Computed values

With r2SCAN molecular dynamics, we obtain for a recoiling Mo atom in MoS2 (2H polytype, bonded to 6 S, 150-atom cell at 0 K, at r2SCAN+rVV10's lattice, kicked along [-1 0.73 0.27 -0.02], 55° from pointing at a bonded neighbour, on a line that passes 0.8 Å from the Mo atom 3.1 Å ahead, one trajectory after a recoil of 42.8 eV) a potential energy over the perfect crystal's (at 6.13 fs) of 3.53 eV, a potential energy over the perfect crystal's (at 10 fs) of 7.46 eV, a potential energy over the perfect crystal's (at 14.1 fs) of 10.75 eV, a potential energy over the perfect crystal's (at 20.09 fs) of 16.54 eV, a potential energy over the perfect crystal's (at 29.91 fs) of 19.86 eV and a potential energy over the perfect crystal's (at 46.35 fs) of 22.01 eV.
With DFT-r2SCAN, we obtain for a recoil event initiated on the oxygen sublattice of indium gallium zinc oxide (layered, Ga/Zn-ordered structure, axes b < a < c, bonded to 2 Ga and 2 Zn, 182-atom cell at 0 K, kicked about 3° off [-100], 58° from pointing at a bonded neighbour, on a line that passes 0.5 Å from the Ga atom 3.9 Å ahead, one trajectory after a recoil of 24.8 eV) (remark: not checked against measurements; may be off, as a trajectory didn't conserve energy well) a potential energy over the perfect crystal's (at the trajectory's highest frame) of 18.88 eV.
Calculations on a recoil event initiated on the boron sublattice of boron nitride (F-43m) (bonded to 4 N, 184-atom cell at 0 K, kicked along [0.27 -0.77 1], 48° from pointing at a bonded neighbour, on a line that passes 0.6 Å from the B atom 2.5 Å ahead, one trajectory after a recoil of 117 eV) with HSE06 on r2SCAN geometries (remark: not checked against measurements) yield a potential energy over the perfect crystal's (at the trajectory's highest frame) of 84.16 eV.
Calculations on a recoiling Te atom in Sb2Te3 (tetradymite structure, bonded to 3 Sb, 140-atom cell at 0 K, at r2SCAN+rVV10's lattice, kicked about 3° off [11-20], 42° from pointing at a bonded neighbour, on a line that passes 0.2 Å from the Te atom 4.3 Å ahead, one trajectory after a recoil of 8.29 eV) with r2SCAN molecular dynamics yield a potential energy over the perfect crystal's (at 77.48 fs) of 4.40 eV, a potential energy over the perfect crystal's (at 120.87 fs) of 5.20 eV, a potential energy over the perfect crystal's (at 180.87 fs) of 5.90 eV, a potential energy over the perfect crystal's (at 263.37 fs) of 5.95 eV and a potential energy over the perfect crystal's (at 390.87 fs) of 5.52 eV.
Calculations on a recoil event initiated on the indium sublattice of ordered In0.5Ga0.5As (CuAu-ordered zinc blende structure, bonded to 4 As, 144-atom cell at 0 K, kicked along [-0.52 -0.3 1], 24° from pointing at a bonded neighbour, on a line that passes 1.1 Å from the As atom 2.4 Å ahead, one trajectory after a recoil of 17.2 eV) with r2SCAN molecular dynamics yield a potential energy over the perfect crystal's (at 7.21 fs) of 0.84 eV, a potential energy over the perfect crystal's (at 11.55 fs) of 2.35 eV, a potential energy over the perfect crystal's (at 16.17 fs) of 4.59 eV, a potential energy over the perfect crystal's (at 24.32 fs) of 5.99 eV, a potential energy over the perfect crystal's (at 33.14 fs) of 3.87 eV and a potential energy over the perfect crystal's (at 50.62 fs) of 4.77 eV.
Calculations on a recoil event initiated on the gallium sublattice of gallium monophosphide (F-43m) (bonded to 4 P, 144-atom cell at 0 K, kicked about 3° off [-1-1-1], 68° from pointing at a bonded neighbour, on a line that passes 2.1 Å from the P atom 4.0 Å ahead, one trajectory after a recoil of 9.95 eV) with r2SCAN molecular dynamics yield a potential energy over the perfect crystal's (at 650.97 fs) of 7.37 eV.